Computed values

compound & symmetry & case & functional & remark & result \\
\hline
amorphous mixed oxide of indium, gallium and zinc in the atomic proportions 1:2:1 & - & Ga atom (bonded to 5 O at 1.92 to 2.08 Å), pristine structure from quench run 2 & LAK on r2SCAN geometries & such values missed their lab check; a learned potential made the glass & gallium-71 quadrupolar coupling C_Q 13.7 MHz \\
Al3Ta & I4/mmm, #139 & aluminum self-interstitial, D0₂₂ phase & RPBE + dilute-defect thermodynamics & not checked against measurements; a host atom left its site as it relaxed; may not be converged with the cell's size & low-T effective defect formation energy, E_f^eff, for the on-stoichiometry crystal 3.91 eV \\
H loss from cyclic C(CHCH3)CCHCHCH* to cyclic C(CCH3)CCHCHCH* and adsorbed H on Si-terminated NiSi2(111) & - & - & harmonic transition-state theory on optB88-vdW//rev-vdW-DF2 & the same calculation in rev-vdW-DF2 missed its lab check on barriers & log10 of the forward rate constant in s⁻¹ at 200 °C 1.8; log10 of the forward rate constant in s⁻¹ at 300 °C 3.8; log10 of the forward rate constant in s⁻¹ at 400 °C 5.3; log10 kb (s⁻¹ per site, unit coverages) at 300 °C 6.1 \\
single Al adatom on the Pt(111) surface & - & - & transition-state theory on r2SCAN+rVV10 & this method missed its lab check on barriers; the program warned about an electronic state & rate constant k_hop(25 °C) per path, easiest direction 1.8e+08 s⁻¹; rate constant k_hop(100 °C) per path, easiest direction 1.4e+09 s⁻¹; rate constant k_hop(250 °C) per path, easiest direction 1.4e+10 s⁻¹; rate constant k_hop(400 °C) per path, easiest direction 5.3e+10 s⁻¹ \\
rearranged amorphous SiO2 with free OH groups after adsorption of 0.7 HF/nm² & - & removal of one surface atom as H2O(g), lateral cell area of 1.45 nm² & HSE06//r2SCAN+rVV10 & not checked against measurements; a rebuilt layer, which a real surface needn't reach; an upper bound; one patch of a glass that a learned potential made & ΔE_rem (minimum over sites found, any ligands supplied by the surface) 1.74 eV \\
Si(100)-(2×1), with one H on each dimer atom & - & etch step (*Si)2Si(OH)2 + H2O(g) → (*Si)Si(OH)3 + *SiH (H2O breaking the Si-Si back bond; once the site has reacted with 1 H2O), 1.18 nm² cell & transition-state theory on HSE06-D3(BJ)//r2SCAN+rVV10 & r2SCAN+rVV10 missed its lab check on barriers & log10(rate/s⁻¹) per free site, from the gas at 1 Torr and 25 °C -13.6; log10(rate/s⁻¹) per free site, from the gas at 1 Torr and 250 °C -7.1; log10(rate/s⁻¹) per free site, from the gas at 1 Torr and 600 °C -3.6; log10 of the rate coefficient in s⁻¹ for crossing the activation barrier from the adsorbed state, 25 °C -10.0; log10 of the rate coefficient in s⁻¹ for crossing the activation barrier from the adsorbed state, 250 °C -0.7; log10 of the rate coefficient in s⁻¹ for crossing the activation barrier from the adsorbed state, 600 °C 4.2 \\
bare, unpassivated (0001) surface of the α polymorph of Al2O3 & - & surface Al atom (bonded to 3 O, and to S of the adsorbate; 0.6 Å above the adsorbate-free surface's top heavy atom) beside reacted H2S (split into SH (on Al) and H (on O)), θ = 0.73 nm⁻² & HSE06 ΔSCF on r2SCAN+rVV10 geometries & its lab check passed, but had no case like this; its calibration, in a metal, may not carry over; other products may be lower & binding energy Eb of the aluminum 2p3/2 level with respect to the vacuum level of the surface without adsorbates (calibrated to one measured line) 78.33 eV \\
reaction GeHF2-GeH3 + HF2⁻ (Ge-Ge cleavage, aqueous, Ge cluster model) & - & with 3 extra explicit water molecules and 1 M etchant, via an associative route & ωB97M-V/SMD//B3LYP-D4 & this method missed its lab check; in ωB97M-V/SMD it lies below a neighboring minimum, so is no barrier from that side & ΔG‡ of TS2 measured from the separated reactants at 25 °C (Ge–F formation with 2 H transfers) 58.2 kJ mol⁻¹ \\
elementary step CH3CH* + * → CH3* + CH* on Ru(10-15) & - & - & optB88-vdW//rev-vdW-DF2 & not checked against measurements & reaction energy with each species adsorbed separately -0.51 eV \\
second transition state in the aqueous cleavage of the Si-Si bond of SiH2(OH)-SiH2OH (a cluster model of silicon) by HF & - & 3 further explicit waters, etchant at 1 mol/L, associative path; at this point: Si-Si breaks & ωB97M-V/SMD//B3LYP-D4 & - & Si–Si(leaving group) Wiberg bond index 0.14; IAO charge on the central Si atom 1.41 e; leaving Si atom charge (IAO) 0.17 e \\
InGaZnO4 (amorphous) & - & O atom (bonded to 2 In and 1 Ga; 3.90 Å from the defect) at interstitial H (charge -1; as a hydroxyl; nearest metals Zn at 2.4 Å, Ga at 2.4 Å, Zn at 2.5 Å, In at 2.7 Å and In at 2.8 Å) & r2SCAN & not checked against measurements; a learned potential made the glass; metals trap two of the electrons, and in HSE06 such forms are almost never as stable as charge +1; without the cell's charged background, about 0.2 eV higher per unit of positive charge; with the core hole its sign may differ & initial-state O 1s core-level binding energy shift relative to the O average in the defect-free film -0.12 eV; ΔEB(O 1s, initial state) with respect to the same site in the defect-free cell 0.04 eV \\
Li & Fm-3m, #225 & cell and coordinates from the r²SCAN meta-GGA & LAK + Boltzmann transport with a constant relaxation time & the same calculation in r2SCAN missed its lab check on Hall coefficients for a constant mean free path & ordinary Hall coefficient for ωcτ ≪ 1 at 295 K (RH < 0 for electrons) -1.22 ×10⁻¹⁰ m³/C \\